Formula, Space group, Method, Result
ScTaRu2, P4/mmm, r2SCAN meta-GGA, principal component of the electric field gradient at the scandium site 0.83 ×10²¹ V/m²; Sc quadrupolar asymmetry parameter η_Q 0.00; size of the Sc NMR quadrupolar coupling C_Q 4.39 MHz; Sc NQR frequency ν_NQR (highest line) 0.940 MHz; principal component of the electric field gradient at the tantalum site -4.36 ×10²¹ V/m²; Ta quadrupolar asymmetry parameter η_Q 0.00
Hf5N2, #15, r2SCAN meta-GGA, principal component of the electric field gradient at the nitrogen site 0.48 ×10²¹ V/m²; N quadrupolar asymmetry parameter η_Q 0.53; size of the N NMR quadrupolar coupling C_Q 0.235 MHz; N NQR frequency ν_NQR (highest line) 0.208 MHz
LaMn10Si2, C2, r2SCAN meta-GGA, principal component of the electric field gradient at the lanthanum site 5.19 ×10²¹ V/m²; La quadrupolar asymmetry parameter η_Q 0.62; size of the La NMR quadrupolar coupling C_Q 25.9 MHz; La NQR frequency ν_NQR (highest line) 5.32 MHz; principal component of the electric field gradient at the silicon site -2.24 ×10²¹ V/m²; Si quadrupolar asymmetry parameter η_Q 0.94
MgGa3Al2, #65, r2SCAN meta-GGA, principal component of the electric field gradient at the magnesium site -0.14 ×10²¹ V/m²; Mg quadrupolar asymmetry parameter η_Q 0.92; size of the Mg NMR quadrupolar coupling C_Q 0.687 MHz; Mg NQR frequency ν_NQR (highest line) 0.184 MHz; principal component of the electric field gradient at the aluminum site -0.29 ×10²¹ V/m²; Al quadrupolar asymmetry parameter η_Q 0.97
Sr6CaH12, #148, r2SCAN meta-GGA, principal component of the electric field gradient at the strontium site -3.29 ×10²¹ V/m²; Sr quadrupolar asymmetry parameter η_Q 0.91; size of the Sr NMR quadrupolar coupling C_Q 24.3 MHz; Sr NQR frequency ν_NQR (highest line) 3.76 MHz; principal component of the electric field gradient at the calcium site 3.16 ×10²¹ V/m²; Ca quadrupolar asymmetry parameter η_Q 0.00
Ba3SnP3, #62, r²SCAN+rVV10, principal component of the electric field gradient at the tin site -9.98 ×10²¹ V/m²; Sn quadrupolar asymmetry parameter η_Q 0.37
Ca19In8N7, Fm-3m, r2SCAN meta-GGA, principal component of the electric field gradient at the indium site 3.35 ×10²¹ V/m²; In quadrupolar asymmetry parameter η_Q 0.00; size of the In NMR quadrupolar coupling C_Q 62.5 MHz; In NQR frequency ν_NQR (highest line) 10.4 MHz
C17H20F2N4O3S, #1, r²SCAN+rVV10, principal component of the electric field gradient at the sulfur site 6.82 ×10²¹ V/m²; S quadrupolar asymmetry parameter η_Q 0.05; size of the S NMR quadrupolar coupling C_Q 11.5 MHz; S NQR frequency ν_NQR (highest line) 5.73 MHz
Zr5Ge3O, #193, r2SCAN meta-GGA, principal component of the electric field gradient at the germanium site 9.25 ×10²¹ V/m²; Ge quadrupolar asymmetry parameter η_Q 0.68; size of the Ge NMR quadrupolar coupling C_Q 43.9 MHz; Ge NQR frequency ν_NQR (highest line) 7.03 MHz; principal component of the electric field gradient at the oxygen site -0.70 ×10²¹ V/m²; O quadrupolar asymmetry parameter η_Q 0.00
Y2GaSn, #11, r2SCAN meta-GGA, principal component of the electric field gradient at the gallium site -5.74 ×10²¹ V/m²; Ga quadrupolar asymmetry parameter η_Q 0.28; size of the Ga NMR quadrupolar coupling C_Q 23.7 MHz; Ga NQR frequency ν_NQR (highest line) 12.0 MHz; principal component of the electric field gradient at the tin site -8.92 ×10²¹ V/m²; Sn quadrupolar asymmetry parameter η_Q 0.54
Ba2LaAg2TaO8, #123, r2SCAN meta-GGA, principal component of the electric field gradient at the silver site 4.09 ×10²¹ V/m²; Ag quadrupolar asymmetry parameter η_Q 0.00; principal component of the electric field gradient at the barium site 2.67 ×10²¹ V/m²; Ba quadrupolar asymmetry parameter η_Q 0.00; size of the Ba NMR quadrupolar coupling C_Q 15.2 MHz; Ba NQR frequency ν_NQR (highest line) 7.62 MHz
Ca3ZnO4, #31, r2SCAN meta-GGA, principal component of the electric field gradient at the zinc site 2.84 ×10²¹ V/m²; Zn quadrupolar asymmetry parameter η_Q 0.34; size of the Zn NMR quadrupolar coupling C_Q 8.38 MHz; Zn NQR frequency ν_NQR (highest line) 2.46 MHz
C12H10Br3N2Sb, #2, r²SCAN+rVV10, principal component of the electric field gradient at the antimony site 13.2 ×10²¹ V/m²; Sb quadrupolar asymmetry parameter η_Q 0.99; size of the Sb NMR quadrupolar coupling C_Q 174 MHz; Sb NQR frequency ν_NQR (highest line) 46.0 MHz
Fe2Pt3Ag, P4/mmm, r2SCAN meta-GGA, principal component of the electric field gradient at the iron site 1.53 ×10²¹ V/m²; Fe quadrupolar asymmetry parameter η_Q 0.00; principal component of the electric field gradient at the silver site -1.81 ×10²¹ V/m²; Ag quadrupolar asymmetry parameter η_Q 0.00
LiBiCu2O4, #129, r²SCAN+U, principal component of the electric field gradient at the lithium site -0.112 ×10²¹ V/m²; Li quadrupolar asymmetry parameter η_Q 0.28; size of the Li NMR quadrupolar coupling C_Q 0.109 MHz; Li NQR frequency ν_NQR (highest line) 0.055 MHz; principal component of the electric field gradient at the bismuth site -50.3 ×10²¹ V/m²; Bi quadrupolar asymmetry parameter η_Q 0.10
FrK4I5, #71, r²SCAN+rVV10, principal component of the electric field gradient at the francium site 11.5 ×10²¹ V/m²; Fr quadrupolar asymmetry parameter η_Q 0.62
Na4Sc3VSe8, R-3m, r2SCAN meta-GGA, principal component of the electric field gradient at the scandium site 0.30 ×10²¹ V/m²; Sc quadrupolar asymmetry parameter η_Q 0.64; size of the Sc NMR quadrupolar coupling C_Q 1.62 MHz; Sc NQR frequency ν_NQR (highest line) 0.332 MHz; principal component of the electric field gradient at the vanadium site 7.03 ×10²¹ V/m²; V quadrupolar asymmetry parameter η_Q 0.24
C3H9NOSi, #14, r²SCAN+rVV10, principal component of the electric field gradient at the oxygen site 19.5 ×10²¹ V/m²; O quadrupolar asymmetry parameter η_Q 0.31; size of the O NMR quadrupolar coupling C_Q 12.1 MHz; O NQR frequency ν_NQR (highest line) 3.56 MHz
TiCrCo, #74, r2SCAN meta-GGA, principal component of the electric field gradient at the titanium site -1.23 ×10²¹ V/m²; Ti quadrupolar asymmetry parameter η_Q 0.59; size of the Ti NMR quadrupolar coupling C_Q 7.33 MHz; Ti NQR frequency ν_NQR (highest line) 1.51 MHz; principal component of the electric field gradient at the chromium site 2.61 ×10²¹ V/m²; Cr quadrupolar asymmetry parameter η_Q 0.99
BaCuUS4, P21/m, r2SCAN meta-GGA, principal component of the electric field gradient at the barium site 6.90 ×10²¹ V/m²; Ba quadrupolar asymmetry parameter η_Q 0.29; size of the Ba NMR quadrupolar coupling C_Q 39.4 MHz; Ba NQR frequency ν_NQR (highest line) 19.9 MHz; principal component of the electric field gradient at the copper site -4.68 ×10²¹ V/m²; Cu quadrupolar asymmetry parameter η_Q 0.86
K4ZrS4, #2, r²SCAN+rVV10, principal component of the electric field gradient at the zirconium site 2.91 ×10²¹ V/m²; Zr quadrupolar asymmetry parameter η_Q 0.58; size of the Zr NMR quadrupolar coupling C_Q 12.4 MHz; Zr NQR frequency ν_NQR (highest line) 3.51 MHz
Sc6Zr2O, C2/m, r2SCAN meta-GGA, principal component of the electric field gradient at the zirconium site 7.09 ×10²¹ V/m²; Zr quadrupolar asymmetry parameter η_Q 0.64; size of the Zr NMR quadrupolar coupling C_Q 30.2 MHz; Zr NQR frequency ν_NQR (highest line) 8.47 MHz; principal component of the electric field gradient at the oxygen site 0.88 ×10²¹ V/m²; O quadrupolar asymmetry parameter η_Q 0.96
CsLiGa2H8, #148, r2SCAN meta-GGA, principal component of the electric field gradient at the cesium site 4.69 ×10²¹ V/m²; Cs quadrupolar asymmetry parameter η_Q 0.00; size of the Cs NMR quadrupolar coupling C_Q 0.389 MHz; Cs NQR frequency ν_NQR (highest line) 0.083 MHz; principal component of the electric field gradient at the lithium site 0.01 ×10²¹ V/m²; Li quadrupolar asymmetry parameter η_Q 0.00
AgGa4Al5, C2/m, r2SCAN meta-GGA, principal component of the electric field gradient at the silver site -1.39 ×10²¹ V/m²; Ag quadrupolar asymmetry parameter η_Q 0.03